First-principles data

## β-ZrF₄(100) surface, top Zr atom (originally bonded to 6 F) carrying 2 Me2amd (the surface has 2 F fewer; Me2amd = N,N'-dimethylacetamidinate), 1.54 nm² cell
r2SCAN+rVV10 results
remark: a state may be metastable
Bader charge of the Zr atom: 2.77 e
total Bader charge of the ligands: -0.91 e
outward displacement of the Zr atom: 0.19 Å
length of the Zr atom's shortest bond to the surface: 2.12 Å
number of the Zr atom's remaining bonds to the surface: 5

## fluorinated monoclinic ZrO2(-111), with 18.0 F per nm², top Zr atom (originally bonded to already come out onto the surface, 6.4 Å from its site, and has 6 F) carrying 2 hfac (the surface has 2 F fewer), in a rebuilt form of the surface, 1.33 nm² cell
r2SCAN+rVV10 results
remark: crowded by its periodic images; the surface has many rebuilt forms, and lower ones may exist; the surface is metastable, as it has a lower form
Bader charge of the Zr atom: 2.81 e
total Bader charge of the ligands: -1.25 e
outward displacement of the Zr atom: -0.34 Å
length of the Zr atom's shortest bond to the surface: 2.14 Å
number of the Zr atom's remaining bonds to the surface: 4

## ZrF₄ (amorphous), top Zr atom (originally bonded to 6 F) carrying 2 Cl (the surface has 2 F fewer), 1.39 nm² cell
r2SCAN+rVV10 results
remark: a state may be metastable; one site of one small amorphous model
Bader charge of the Zr atom: 2.72 e
total Bader charge of the ligands: -1.15 e
outward displacement of the Zr atom: -0.09 Å
length of the Zr atom's shortest bond to the surface: 2.05 Å
number of the Zr atom's remaining bonds to the surface: 5